Simulation summary

Ta3Pd2 (I4/mmm) was studied in PET-MAD-S 1.6 (machine-learned potential), where its lowest zone-center optical phonon frequency (negative if imaginary) equals 101.7 1/cm.
Ba4BiSbO8 (Cmmm) was studied in BEEF-vdW, where its volume per atom equals 18.3 Å³ per atom.
ordered Zr0.5Ti0.5Te2 (P2/m) (biaxially strained by +1.2% in the (100) plane) was studied in rVV10 (remark: without LO-TO splitting), where its maximum zone-center phonon frequency (no LO-TO splitting) equals 225 1/cm.
Within optB88-vdW, zinc diphosphide (I4122) (remark: doubtful: it includes the strain energy of another functional's geometry) is found to have a formation energy per atom of -0.18 eV atom⁻¹. Measurements on ZnP2 (phase not stated) find a formation enthalpy of -101.7 kJ/mol (298 K, relative to white phosphorus).
Within PBEsol, calcium scandium oxide (Fd-3m) is found to have a formation energy per atom of -3.47 eV atom⁻¹.
Within PET-OMat-S (machine-learned potential), Ba2HfS2Se2 (I4/mmm) (biaxially strained by +1.2% in the (001) plane) (remark: without LO-TO splitting) is found to have a maximum zone-center phonon frequency (no LO-TO splitting) of 300 1/cm.
Ag2CdSiSTe3 (Cm) was studied in PBEsol, where its formation energy per atom equals -0.19 eV atom⁻¹.
Pt2CdAl (P4/mmm) was studied in PBEsol, where its electron-phonon resistivity at 300 K equals 5.1 μΩ·cm.
Within r2SCAN, RhNi3Al4 (Im-3m) is found to have an electron-phonon resistivity at 300 K of 12.6 μΩ·cm.
RuTi2 (I4/mmm) was studied in PET-OMAD-S (machine-learned potential), where its bulk modulus equals 157 GPa.
CdHg2Zn3Te6 (P3m1) was studied in r2SCAN, where its lowest zone-center optical phonon frequency (negative if imaginary) equals 16.61 1/cm, its κ_l,avg (300 K) equals 1.355 W/(m·K), its κ_L (⊥ c, 300 K) equals 1.685 W/(m·K) and its orientation-averaged phonon thermal conductivity at room temperature for isotopically pure material equals 1.378 W/(m·K).
Within LDA, SrSnN2 (I-42d) (remark: doubtful: it includes the strain energy of another functional's geometry) is found to have a formation energy per atom of -0.64 eV atom⁻¹.
Within r2SCAN, LuZrSbO6 (P312) is found to have a formation energy per atom of -2.89 eV atom⁻¹.
ZnAlBS4 (I-4) was studied in HSE06, where its calculated E_g^dir equals 4.172 eV.
ordered AlP0.5As0.5 (Pmc21) was studied in PET-OMAD-S (machine-learned potential), where its κ_l,avg (300 K) equals 36.33 W/(m·K) and its orientation-averaged phonon thermal conductivity at room temperature for isotopically pure material equals 36.33 W/(m·K).
Co2MnFe (P4/mmm) was studied in PBEsol, where its volume per atom equals 11.1 Å³ per atom.
Within PBEsol, CaLa3Cd4Si4 (C2/m) is found to have a formation energy per atom of -0.47 eV atom⁻¹.
VMoPtNi (Pmmm) was studied in PET-OMat-S (machine-learned potential), where its formation energy per atom equals -0.28 eV atom⁻¹.
CaSr3S4 (P4/mmm) (+1.5% biaxial strain in the (100) plane) was studied in r2SCAN (remark: without LO-TO splitting), where its maximum zone-center phonon frequency (no LO-TO splitting) equals 271 1/cm.
Al3As2Sb (I-4m2) (-4.5% (001) biaxial strain, out-of-plane dimension fixed) was studied in SCAN, where its calculated band gap E_g equals 1.06 eV.
NbPd2Al (P4/mmm) (pressurized to 2 GPa) was studied in HSE06, where its lowest zone-center optical phonon frequency (negative if imaginary) equals 116.8 1/cm.
CaAgO2 (C2/m) was studied in BEEF-vdW, where its bulk modulus equals 87 GPa.
Within SCAN, Al4B2N4AsP (Cm) (remark: doubtful: it includes the strain energy of another functional's geometry) is found to have a formation energy per atom of -0.93 eV atom⁻¹.
GeSbTe3 (P21/m) was studied in SCAN (remark: doubtful), where its DOS near E_F (about ±0.2 eV) equals 0.547 states/eV per atom.